Au1 Se2 Y1 (#156)
functional: r²SCAN+rVV10
density ρ: 7.26 g/cm^3
energy above the lowest-energy combination of other phases: 170 meV atom⁻¹
atomisation energy per atom: 4.62 eV per atom

Co1 Fe8 P1 (#194)
functional: r2SCAN
density ρ: 7.66 g/cm^3
energy above the lowest-energy combination of other phases: 110 meV atom⁻¹
atomisation energy per atom: 4.59 eV per atom
DOS at EF: 0.52 per eV per atom

Bi1 Br1 Ir1 Pb1 Se4 (#12), ISPIN = 1
functional: r²SCAN+rVV10
density ρ: 7.89 g/cm^3
atomisation energy per atom: 3.48 eV per atom
DOS at EF: 0.268 per eV per atom

Ga1 Mn1 (#4)
functional: r2SCAN
density ρ: 6.95 g/cm^3
atomisation energy per atom: 3.17 eV per atom
DOS at EF: 0.545 per eV per atom

Ca2 Rh1 Si1 (#14)
functional: r2SCAN
density ρ: 3.68 g/cm^3
energy above the lowest-energy combination of other phases: 164 meV atom⁻¹
atomisation energy per atom: 4.11 eV per atom
DOS at EF: 0.55 per eV per atom

Au1 N1 Ni1 O5 (#14)
functional: r²SCAN+rVV10
density ρ: 6.52 g/cm^3
energy above the lowest-energy combination of other phases: 152 meV atom⁻¹
atomisation energy per atom: 3.86 eV per atom

HfMoCo4Al2 (P4/mmm)
functional: r2SCAN
density ρ: 8.95 g/cm^3
energy above the lowest-energy combination of other phases: 0 meV atom⁻¹
atomisation energy per atom: 5.17 eV per atom
DOS at EF: 0.20 per eV per atom

Nd2 Pb1 Pd1 (#136)
functional: r2SCAN
density ρ: 8.59 g/cm^3
energy above the lowest-energy combination of other phases: 137 meV atom⁻¹
DOS at EF: 0.87 per eV per atom

O1 Sc3 Zr1 (#8)
functional: r2SCAN
density ρ: 4.19 g/cm^3
energy above the lowest-energy combination of other phases: 34 meV atom⁻¹
atomisation energy per atom: 5.38 eV per atom
DOS at EF: 0.59 per eV per atom

Ga1 O4 Y1 Zn1 (#10)
functional: r2SCAN
density ρ: 5.57 g/cm^3
energy above the lowest-energy combination of other phases: 48 meV atom⁻¹
atomisation energy per atom: 5.41 eV per atom

double perovskite La2NiRuO6
functional: r2SCAN
density ρ: 7.23 g/cm^3
energy above the lowest-energy combination of other phases: -22 meV atom⁻¹
atomisation energy per atom: 6.10 eV per atom

BiP2O6F (P21/c)
functional: r²SCAN+rVV10
density ρ: 4.70 g/cm^3
energy above the lowest-energy combination of other phases: 8 meV atom⁻¹
atomisation energy per atom: 5.02 eV per atom